Calculated properties

Task: estimate the r²SCAN+rVV10 result for AuSn4(001) (Ccce) on TbZn(111) (Pm-3m).
Answer: work of separation 2.43 J/m², shortest distance across 2.63 Å and contact potential 1.66 eV